Calculated properties

orthorhombic BaFeSi$_4$O$_{10}$ (P2$_1$2$_1$2) by r2SCAN+U => magnetisation 0.21 T